First-principles data

* Bi2TiHf3P2 (P3m1), O-for-P substitution (OP) (next to 3 Hf and 3 Ti), 12.5% O-doped: TASK DOS within ~0.4 eV of EF 0.328 states/eV per atom
* Ti4HfN4 (I4/m), neutral Ti self-interstitial (Ti_i), supercell size: 36 atoms: r2SCAN+SOC DOS within ~0.4 eV of EF 0.470 states/eV per atom